First-principles data

We ran PBEsol ΔSCF on r²SCAN+rVV10 geometries on a surface Hf atom (bonded to 5 O and F, and to N of the adsorbate; 3.3 Å below the adsorbate-free surface's top heavy atom) beside intact adsorbed Hf(NMe2)4 on HfO2 (amorphous, 6.7 surface F per nm²) (areal coverage of 0.84 per square nanometer) (remark: its lab check passed, but had no case like this; one small patch, and a learned potential made the glass; the surface is metastable, as it has a lower form; less sure for a transition metal in a compound) and found that its Hf 4f7/2 relative binding energy (substrate line set to zero) is 0.36 eV.